1. indium thallium fluoride InTlF<sub>6</sub> [R-3], on the lattice of BiTlF6: PBEsol (remark: doubtful: it relaxed to a cell whose proportions differ from the given one's by over 8%) electron band mass 0.45 m0
2. Kr [P63/mmc], at 1.5 GPa: HSE06+D3 electron band mass 0.42 m0; vs experimental value: Kr (solid, Fm-3m) at ambient pressure: electron mass = 0.5 m_e (from Wannier series of methyl iodide impurity, impurity absorption spectra)